Crystal & Case & Theory & Remark & Result \\
\hline
Ru(0001), with a quarter layer of O in hcp hollows (2×2) & surface Ru atom (bonded to O and 9 Ru, and to C of the adsorbate; 1.0 Å below the adsorbate-free surface's top heavy atom; one of 2 alike) beside intact adsorbed RuCpEt(CO)2, coverage 0.99 per nm² & PBEsol ΔSCF on r²SCAN+rVV10 geometries & its lab check passed, but had no case like this; at best metastable, as a reacted form is lower & Ru 3d5/2 BE (vs. E$_{F}$, one-point calibration to experiment) 280.14 eV; Ru 3d5/2 relative binding energy (substrate line set to zero) 0.14 eV \\
clean RuAl(110) & surface Ru atom (bonded to H, 6 Al and 4 Ru, and to C and Pt of the adsorbate; 0.2 Å above the adsorbate-free surface's top heavy atom) beside intact adsorbed Pt(MeCp)Me3, adsorption density 1.00 nm⁻² & r²SCAN ΔSCF on r²SCAN+rVV10 geometries & its lab check passed, but had no case like this; partly dissociated, with a bond stretched by over 18%; its calibration, in a metal, may not carry over; at best metastable, as a reacted form is lower & Ru 3d5/2 BE (vs. E$_{F}$, one-point calibration to experiment) 279.12 eV \\